Computed values

Calculations on Pd12In3Bi [P4/mmm] with r2SCAN yield a real permittivity ε′ at 633 nm of -7.8 and an optical dielectric constant (imaginary part, 633 nm) of 27.
Calculations on Rh4In3Ga [P4/mmm] with r2SCAN yield a real permittivity ε′ at 633 nm of 0.47 and an optical dielectric constant (imaginary part, 633 nm) of 14.
With r2SCAN, we obtain for VMoB4 [Immm] a real permittivity ε′ at 633 nm of -18 and an optical dielectric constant (imaginary part, 633 nm) of 18.
Calculations on Ca2AuGa [Amm2] with r2SCAN yield a real permittivity ε′ at 633 nm of -6.3 and an optical dielectric constant (imaginary part, 633 nm) of 9.5.
Calculations on Hf3Co2Ir [Cmmm] with r2SCAN yield a real permittivity ε′ at 633 nm of 7.1 and an optical dielectric constant (imaginary part, 633 nm) of 14.
With r2SCAN, we obtain for Ir3Zn4 [P6_3/m] a real permittivity ε′ at 633 nm of -0.59 and an optical dielectric constant (imaginary part, 633 nm) of 30.
With r2SCAN, we obtain for Co2Ni3Ir [Cmmm] a real permittivity ε′ at 633 nm of -9.8 and an optical dielectric constant (imaginary part, 633 nm) of 29.
With r2SCAN, we obtain for Mn3Ga [Fm-3m] a real permittivity ε′ at 633 nm of 2.1 and an optical dielectric constant (imaginary part, 633 nm) of 11.
With r2SCAN, we obtain for Y5Zr3 [Cmmm] a real permittivity ε′ at 633 nm of -3.3 and an optical dielectric constant (imaginary part, 633 nm) of 17.
With r2SCAN, we obtain for Mg5Pt6Ag [Immm] a real permittivity ε′ at 633 nm of -6.7 and an optical dielectric constant (imaginary part, 633 nm) of 18.
With r2SCAN, we obtain for BaPt3Al2 [P6/mmm] a real permittivity ε′ at 633 nm of -11 and an optical dielectric constant (imaginary part, 633 nm) of 11.
Calculations on WCo3Ni4 [I4/mmm] with r2SCAN yield a real permittivity ε′ at 633 nm of -7.2 and an optical dielectric constant (imaginary part, 633 nm) of 42.
With r2SCAN, we obtain for CrFe2Pt [P4/mmm] a real permittivity ε′ at 633 nm of 4.3 and an optical dielectric constant (imaginary part, 633 nm) of 49.
Calculations on Sr4TlSb3O [I4/mcm] with r²SCAN+rVV10 yield a real permittivity ε′ at 633 nm of 6.9 and an optical dielectric constant (imaginary part, 633 nm) of 14.
Calculations on PtAg2Au [C2/m] with r2SCAN yield a real permittivity ε′ at 633 nm of -7.5 and an optical dielectric constant (imaginary part, 633 nm) of 14.
With r2SCAN, we obtain for HfTa4Mn5 [P4/mmm] a real permittivity ε′ at 633 nm of 20 and an optical dielectric constant (imaginary part, 633 nm) of 34.